crystal & symmetry & theory & result \\
\hline
CsNaHg2F8 & P-1 & DFT (r2SCAN) & average Bader volume of Cs 35.9 Å^3; average Bader volume of Na 8.4 Å^3; average Bader volume of Hg 17.4 Å^3; average Bader volume of F 15.7 Å^3 \\
SrMgPdCu & R3m & DFT (r2SCAN) & average Bader volume of Sr 21.9 Å^3; average Bader volume of Mg 8.4 Å^3; average Bader volume of Pd 35.2 Å^3; average Bader volume of Cu 27.2 Å^3 \\
TiMo$_{3}$B$_{4}$ & Amm2, orthorhombic & DFT (r2SCAN) & average Bader volume of Ti 8.5 Å^3; average Bader volume of Mo 13.1 Å^3; average Bader volume of B 8.6 Å^3 \\
RhPd$_{2}$Al$_{3}$ & P$\bar{3}$m1, trigonal & DFT (r2SCAN) & average Bader volume of Rh 22.9 Å^3; average Bader volume of Pd 21.1 Å^3; average Bader volume of Al 6.1 Å^3 \\